1. (100)-oriented La2Sc2Bi2P surface (I4/mmm, #139), film thickness 7.3 Å: DFT-r2SCAN mean nearest-neighbour distance 2.801 Å, slab thickness d between the centres of the outermost atoms 5.506 Å, shortest nearest-neighbor distance 2.447 Å
2. YPd2Zn4 (P42/mnm), (100) surface, 3.7 Å film: DFT-r2SCAN surface energy 1.4 J m⁻²
3. ordered Nb2W2.5Mo0.5 (P4/mmm, #123): SevenNet-l3i5 (machine-learned potential) volume 17 Å³/atom
4. MnFe3Te4 (P-43m, #215): WC (remark: not the ground state) formation energy per atom 0.2 eV atom⁻¹